We ran HSE06 hybrid DFT on a pair made of Sn on a lattice site and interstitial C in c-Si (charge +1, spin 1/2, about Cs symmetry, nucleus: Si with 4 Si at 2.31 to 2.36 Å, 3.39 Å from the atom with the most spin, mean of 2 alike) (remark: sensitive to the k-mesh; rough, as it's sensitive to the k-mesh; the isotropic part lacks core polarization) and found that its principal ²⁹Si hyperfine value (smallest in size) is -31.2 MHz, its principal ²⁹Si hyperfine value (middle in size) is -31.8 MHz and its principal ²⁹Si hyperfine value (largest in size) is -48.7 MHz.
We ran r2SCAN on PBEsol geometries on random substitution of hafnium by aluminum in Al3Hf (I4/mmm, tetragonal) (D022 structure, 6.2 per 100 lattice sites, or 25% of the Hf sites) and found that its density of states at the Fermi level is 0.33 states/(eV atom).
We ran r2SCAN + SOC on Heusler Ni2NbAl (remark: not checked against measurements; the lattice has imaginary phonons at 295 K in one or more functionals) and found that its ballistic conductance per area (across the (001) plane) is 0.565 ×10¹⁵ S/m², its ballistic conductance per area (across the (110) plane) is 0.595 ×10¹⁵ S/m², its ballistic conductance per area (across the (111) plane) is 0.620 ×10¹⁵ S/m² and its ballistic conductance per area (mean over all planes) is 0.597 ×10¹⁵ S/m².
When the reaction N-H* + RuO4 → N-RuO3(OH)* on TiN(111) slab with NH groups filling all the positions that would continue the N sublattice (0.93 nm² cell) is calculated with rev-vdW-DF2//r2SCAN+rVV10 (remark: r2SCAN+rVV10 missed its lab check on barriers; a structure isn't fully relaxed; includes a rearrangement of the surface), the activation barrier (from the adsorbed state) is 0.91 eV.
We ran LAK + Boltzmann transport with a constant mean free path on La3Pd4Si4 (Immm, orthorhombic) (r2SCAN structure, axes a < b < c) (remark: the same calculation in r2SCAN missed its lab check; so anisotropic that a polycrystal's value can lie far from the mean) and found that its ordinary weak-field Hall coefficient at 295 K (negative if electron-like) (field along a) is 4.72 ×10⁻¹⁰ m³/C, its ordinary weak-field Hall coefficient at 295 K (negative if electron-like) (field along b) is 1.21 ×10⁻¹⁰ m³/C, its ordinary weak-field Hall coefficient at 295 K (negative if electron-like) (field along c) is -0.275 ×10⁻¹⁰ m³/C and its ordinary weak-field Hall coefficient at 295 K (negative if electron-like) (averaged over directions) is 1.89 ×10⁻¹⁰ m³/C.
When an O atom (bonded to 4 In; 3.30 Å from the defect) at an O vacancy holding two H (charge +2; as one H on metal and a hydroxyl; the missing O was bonded to 2 In and 2 Ga; nearest metals Ga at 2.0 Å, In at 2.2 Å, Ga at 2.2 Å, In at 2.7 Å and Ga at 3.4 Å) in amorphous In-Ga oxide (In:Ga = 3:1) is calculated with HSE06 on r2SCAN geometries (remark: such values missed their lab check; a learned potential made the glass), the quadrupole coupling C_Q of ¹⁷O is 1.93 MHz.
We ran harmonic transition-state theory on r2SCAN+rVV10//rev-vdW-DF2 on the elementary step CH3C(CH2)CH2* → CH3C(CH)CH2* + H* on the N-terminated (10-11) surface of ε-phase TaN (remark: the same calculation in rev-vdW-DF2 missed its lab check on barriers) and found that its log10 of the forward rate constant in s⁻¹ (200 °C) is 5.9, its log10 of the forward rate constant in s⁻¹ (300 °C) is 7.4, its log10 of the forward rate constant in s⁻¹ (400 °C) is 8.4 and its log10 of the backward rate constant in s⁻¹ (300 °C, per site at unit coverages) is -1.0.
When the gas-phase reaction AlH2(NEt2) → AlH2 + NEt2 is calculated with a collision-limit estimate on ωB97M(2)//PBE0-D3(BJ) (remark: not checked against measurements), the log10 of an upper bound on the high-pressure rate constant in s⁻¹ (200 °C) is -25.0, the log10 of an upper bound on the high-pressure rate constant in s⁻¹ (300 °C) is -17.4 and the log10 of an upper bound on the high-pressure rate constant in s⁻¹ (400 °C) is -12.0.
When a Fe-for-Si substitution in β-Si3N4 (P63/m, hexagonal) (charge -2, spin 2, about Cs symmetry) is calculated with DD-PBE0 on HSE06 geometries, the net spin on all the Fe atoms is 3.58 electrons, the net spin on all the N atoms is 0.33 electrons and the net spin on all the Si atoms is 0.09 electrons.
We ran LAK on r2SCAN geometries on a Zn atom (bonded to 4 O; 3.53 Å from the defect) at an O vacancy holding one H (charge -1; as H on metal; the missing O was bonded to 2 Ga and 1 Zn; nearest metals Ga at 1.7 Å, Ga at 1.9 Å, Zn at 2.4 Å, Ga at 2.6 Å and Ga at 3.7 Å) in amorphous In-Ga-Zn oxide (In:Ga:Zn = 2:1:1) (remark: such values missed their lab check; a learned potential made the glass; the structure isn't a minimum in HSE06; metals trap two of the electrons, and in HSE06 such forms are almost never as stable as charge +1) and found that its quadrupole coupling C_Q of ⁶⁷Zn is 31.9 MHz.
When bare Cu(111) following fluorine adsorption, 9.1 × 10¹⁴ cm⁻² F added (0.66 nm² cell) is calculated with r2SCAN+rVV10 (remark: from a provisional projection), the mean F-Cu ICOHP (added F bonded to 3 Cu, in an fcc hollow) is -1.17 eV and the mean F-Cu bond order ICOBI (added F bonded to 3 Cu, in an fcc hollow) is 0.12.
When tetrakis(dimethylamido)hafnium adsorbed on amorphous TiO2 with 4.1 OH/nm² (1.46 nm² cell, gas at 10 Pa) is calculated with transition-state theory on r2SCAN+rVV10 (remark: not checked against measurements; one patch of a glass that a learned potential made), the log10 of the equilibrium fractional coverage by the intact molecule, ignoring reactions (250 °C) is 0.0.